| Crystal | Symmetry | System | Functional | Remark | Result | measured |
|---|---|---|---|---|---|---|
| Mg17Al11Si | Cm | (001) surface | r²SCAN | on the second side of (001), next to Mg | barrier to splitting gaseous NH3 in r2SCAN 0.39 eV; barrier to splitting adsorbed NH3 in r2SCAN 1.30 eV; transition-state energy for splitting NH3 in r2SCAN 0.388 eV; energy of NH3's fragments side by side in r2SCAN -1.38 eV | - |
| AgCuCdSiS4 | Pc | - | HSE | - | calculated band gap 2.54 eV | - |
| mitrofanovite Pt3Te4 | R-3m | - | r2SCAN+rVV10 | - | elongation of the equilibrium shape 1; flatness of the equilibrium shape 2.82; share of the equilibrium shape on its main form of face 51 %; mean surface energy of the equilibrium shape 0.61 J/m²; formation energy of a 5 nm particle -0.269 eV per atom; sphericity of the equilibrium shape 0.78 | - |
| α-Mg3Sb2 | - | - | DD-r2SCANH with spin-orbit coupling | - | calculated band gap 0.78 eV | band gap 0.82 eV (α, 298 K) |
| Tb(SO3)Cl | Pnma | - | HSE | 4f levels left out | calculated band gap 6.30 eV | - |
| (21-30) WCo surface | P63/mmc | nonmagnetic calculation | GGA-PBEsol | - | surface energy 3.61 J/m2 | - |
| Ag2TeSe3 | Cc | - | r2SCAN+rVV10 | - | energy of formation -0.08 eV/atom | - |
| (110) RuTeSe surface | P213 | - | r²SCAN | - | surface energy 1.19 J/m2 | - |